Simulation summary

Within r2SCAN, an O atom (bonded to 3 In and 1 Zn; 3.11 Å from the defect) at interstitial H (charge -1; as a hydroxyl; nearest metals Zn at 2.2 Å, In at 2.6 Å, Ga at 2.6 Å, In at 2.7 Å and In at 2.8 Å) in amorphous InGaZnO4 (cooled at 3 K/ps) (remark: such values missed their lab check; a learned potential made the glass; metals trap two of the electrons, and in HSE06 such forms are almost never as stable as charge +1; includes a lasting rearrangement of the glass) is found to have an oxygen-17 quadrupolar coupling C_Q of -2.37 MHz and a ηQ of 0.84.